Calculated properties

## Hf$_{4}$InSn [Cmmm]
DFT-r2SCAN results
interband ε2 (0.5 eV): 22
interband ε2 (0.75 eV): 21
interband ε2 (1 eV): 32
interband ε2 (1.25 eV): 31
interband ε2 (1.5 eV): 31
interband ε2 (2 eV): 26

## Mg$_{2}$MnPt$_{9}$ [P4/mmm]
DFT-r2SCAN results
shear modulus: 87.2 GPa
Young's modulus: 230 GPa
Poisson ratio: 0.32
density: 17.1 g/cm³
hydrostatic bulk modulus: 212 GPa
universal anisotropy index: 0.42

## AgInGaSn [Pmm2]
DFT-r2SCAN results
formation energy: 0.06 eV/atom

## CaYNi$_{2}$ [Amm2]
DFT-r2SCAN results
shear modulus: 26.4 GPa
Young's modulus: 68.4 GPa
Poisson ratio: 0.30
density: 4.91 g/cm³
hydrostatic bulk modulus: 55.0 GPa
universal anisotropy index: 0.56

## Rb$_{2}$LiNbTe$_{4}$ [Fddd]
r²SCAN+rVV10 results
quadrupole coupling size (Li): 0.059 MHz
highest NQR line (Li): 0.030 MHz
field gradient Vzz (Nb): 1.81 ×10²¹ V/m²
field gradient's asymmetry (Nb): 0.85
quadrupole coupling size (Nb): 14.0 MHz
highest NQR line (Nb): 2.19 MHz

## SrCd$_{2}$As$_{2}$ [P$\bar{3}$m1]
r²SCAN+rVV10 results
mean Bader charge (Sr): 1.44 e
mean Bader charge (Cd): 0.49 e
mean Bader charge (As): -1.21 e

## monoclinic ErO(OH)
DFT-r2SCAN results
electron effective mass: 0.46 m_e

## MgHfZn$_{17}$ [R3m]
DFT-r2SCAN results
electrons per atom (filled shells, Hf 5d): 4.0
band centre from the Fermi level (filled shells, Hf 5d): -2.09 eV
electrons per atom (filled shells, Zn 3d): 10
band centre from the Fermi level (filled shells, Zn 3d): -8.03 eV

## Nb$_{5}$Mn$_{4}$P$_{4}$ [I4/m]
DFT-r2SCAN results
mean Bader charge (Nb): 0.98 e
mean Bader charge (Mn): 0.29 e
mean Bader charge (P): -1.52 e

## C$_{12}$H$_{14}$FeN$_{4}$O$_{6}$ [P$\bar{1}$]
r²SCAN+rVV10 results
mean Bader basin volume (Fe): 9.2 Å³
mean Bader basin volume (C): 8.4 Å³
mean Bader basin volume (O): 16.3 Å³
mean Bader basin volume (N): 14.4 Å³
mean Bader basin volume (H): 5.1 Å³

## W$_{2}$CoNiP$_{4}$ [P$\bar{3}$m1]
DFT-r2SCAN results
volume: 13.2 Å³/atom

## LiMoO$_{2}$(AsO$_{4}$) [Pna2$_{1}$]
DFT-r2SCAN results
formation energy: -1.86 eV/atom